NbVTe₂ (P2/c) | r2SCAN+rVV10 (remark: the magnetic order is undecided) | magnetic moment: 0.00 μ_B/atom
AlRuO3 (P-1) | r²SCAN | ΔH_f: -2.04 eV per atom
chalcopyrite BeCN₂ (I4̄2d) | r2SCAN+rVV10 | density ρ: 3.35 g cm⁻³ | decomposition energy (negative if stable): 112 meV per atom | E_coh: 5.83 eV per atom
ScAlZrSe₅ (P1̄) | r2SCAN+rVV10 | mean atomic volume: 25.7 Å³/atom